Simulation summary

GaHfIr2 (P4/mmm, tetragonal) was studied in r2SCAN meta-GGA, where its 450 nm reflectance equals 47 %, its 550 nm reflectance equals 44 %, its 633 nm reflectance equals 46 % and its 650 nm reflectance equals 46 %.
Within r2SCAN meta-GGA, Mn5LaSi3 (Cmcm, orthorhombic) is found to have a g(EF) of 0.55 per eV per atom.
Within r2SCAN meta-GGA, Hf3O (R-3c) is found to have a ΔEf of -1.5 eV per atom.
Fe2As3 (R-3c, rhombohedral) was studied in r2SCAN meta-GGA, where its product of resistivity and electron mean free path along the least favourable axis equals 149 ×10⁻¹⁶ Ω m².
Within r2SCAN meta-GGA, ZnCoFeTi (Pmmm, orthorhombic) is found to have an unscreened plasma energy of the conduction electrons of 2.28 eV, a smallest principal value of unscreened ħω_p of 1.94 eV, a lowest-energy plasmon of 15.80 eV, a solar absorptance of an opaque sample of 41 %, a visible transmittance T_vis at a film thickness of 10 nm of 15 % and a bandwidth of hyperbolic dispersion of 0.00 eV.
Within r2SCAN meta-GGA, ZrBiS2 (R-3m, rhombohedral) is found to have a L* of 64, a CIELAB a* of 7, a b* of -9 and a CIELAB chroma C* of 12.
ZnIrGe2 (Cmcm, orthorhombic) was studied in r2SCAN meta-GGA, where its elastic shear modulus equals 58.5 GPa, its modulus of elasticity in tension equals 154 GPa, its ν equals 0.32, its mass per unit volume equals 10.4 g cm⁻³, its bulk modulus (K) equals 142 GPa and its A^U equals 0.84.
Ca2Pd6Sn (P-3m1) was studied in r2SCAN meta-GGA, where its absorption cross section per particle volume (C_abs/V) for a small sphere immersed in water, 400 to 700 nm equals 20 μm²/μm³ and its absorption cross section per particle volume (C_abs/V) for a small sphere immersed in water, 700 to 1350 nm equals 6.4 μm²/μm³.
Cu3PtSr2 (Pmm2, orthorhombic) was studied in r2SCAN meta-GGA, where its product of resistivity and electron mean free path along the least favourable axis equals 27.1 ×10⁻¹⁶ Ω m².
Within HSE06 hybrid DFT, TiMn3P6Te2O24 (R3, rhombohedral) is found to have a largest unsigned sphere-projected magnetic moment among manganese sites of 4.33 μ_B.
Within r2SCAN meta-GGA, ordered ScSb0.5P0.5 (P63/mmc, hexagonal) is found to have a bulk modulus B of 85 GPa.
Within r2SCAN meta-GGA, NpSc2PdO8 (Cmmm, orthorhombic) is found to have a total magnetic moment per atom of 0.0 μB/atom.